First-principles data

Compound; System; Functional; Remark; IR intensity per cell with the field normal to the surface [km/mol]
amorphous SiO2 with 4.1 OH/nm²; band of the Si-O stretch of OH bonded to Hf and Si (one mode per cell) at the reacting site before the step (O)2HfCl2* + H2O → (O)2HfCl(OH)* + HCl (earlier: HfCl4 binds at O-H and loses Cl as HCl, then the grafted group loses Cl as HCl to another O-H), 1.5 nm² surface cell; rev-vdW-DF2; "not checked against measurements; one small patch, and a learned potential made the glass"; 35